Calculated properties

r2SCAN on HSE06 geometries gives Cu on Zn's site next to a vacancy of Zn in wurtzite ZnO in P63mc (charge -1, spin 1, about Cs symmetry, nucleus: Cu with 4 O at 1.82 to 1.93 Å, part of the defect and with the most spin) (remark: not checked against measurements; rough, as it's sensitive to the k-mesh) a CQ(⁶³Cu) of 25.7 MHz.
r2SCAN on HSE06 geometries gives a complex of C at the Si position and interstitial Cu in quartz (SiO2) in P3_221, No. 154 (charge +2, spin 1/2, about C1 symmetry, nucleus: Cu with 3 O at 1.80 to 2.14 Å and 1 Si at 2.61 Å, part of the defect and with the most spin) (remark: not checked against measurements) a CQ(⁶³Cu) of 45.4 MHz.
r2SCAN on HSE06 geometries predicts that Cu on Ti's site in rutile TiO2 in P42/mnm (charge 0, spin 3/2, about C1 symmetry, nucleus: Cu with 6 O at 1.96 to 1.99 Å, part of the defect and with the most spin) (remark: not checked against measurements; a lower, rearranged state exists) has a CQ(⁶³Cu) of -13.2 MHz.